First-principles data

revTPSS run on Cd7Se3Te4 [R3m, rhombohedral] finished: calculated band gap = 0.37 eV
GW (G0W0 from r2SCAN) run on delta-potassium hexafluoroaluminate, -2% equibiaxial strain in (001) finished: calculated band gap = 10.74 eV
GGA-PBEsol run on Ag9Cu [C2/m, monoclinic], at 4 gigapascals finished: calculated band gap = 0.00 eV
SCAN run on LaRuGeSi [P2_1/m, monoclinic] finished: calculated band gap = 0.00 eV